DFT results

| Formula | Symmetry | System | Method | Remark | Conduction-band effective mass [m_e] |
|---|---|---|---|---|---|
| hexagonal ordered InSe0.5S0.5 | #186 | - | PBE+D3 | - | 0.10 |
| GaAlP2 | P3m1 | - | WC | - | 0.27 |
| hexagonal BN | #187 | isolated sheet, 4 monolayers | PW91 | doubtful | 0.53 |
| NaAgGa2Br8 | Amm2 | - | LDA | doubtful: the cell isn't fully relaxed | 0.41 |
| SnPtSe4 | - | isolated sheet | LDA | - | 0.44 |
| InGaSe2 | Cm | sheet, 1 layer | LDA | - | 0.15 |
| tetragonal Cd4Te2SeS | #111 | - | PBE | - | 0.05 |
| gamma-InSe | R3m | sheet, 3 layers | LDA | - | 0.14 |
| cubic Ti4CoIr3Sb4 | #215 | - | PBEsol | - | 0.64 |
| rhombohedral CsKGe2I6 | #160 | - | PBEsol | - | 0.20 |
| orthorhombic In2Te5 | #36 | - | rev-vdW-DF2 | - | 0.23 |
| monoclinic InGaScAlO6 | #8 | - | SCAN | - | 0.35 |
| triclinic Ca4Zr4S7O5 | #1 | - | r2SCAN | - | 2.09 |
| monoclinic Hf2ZrGeSi2N8 | #5 | - | PBEsol | - | 0.62 |
| monoclinic W3MoS6O2 | #8 | - | PBE+D3(BJ) | - | 0.90 |
| Tl2ZnICl3 | P21 | - | AM05 | - | 0.88 |
| 2H-WTe2 | #194 | isolated sheet, 3 monolayers | r2SCAN+rVV10 | doubtful | 0.30 |
| W3MoS7Te | Cm | sheet, 2 layers | r2SCAN+D3(BJ) | - | 0.38 |
| cubic CsKMg2F6 | #225 | - | PBEsol | - | 0.47 |
| monoclinic InAlGaN3 | #9 | - | PBEsol | - | 0.18 |
| hexagonal GaVC2 | #186 | - | PBEsol | - | 0.64 |
| Ca2ZrTiO6 | C2/m | - | PBE+U | - | 0.86 |
| 2H-SnS2 | - | isolated sheet, 5 monolayers | PBEsol+D3(BJ) | - | 0.37 |
| monoclinic Ga2AlIn3P4As2 | #8 | - | PBE+D3(BJ) | - | 0.07 |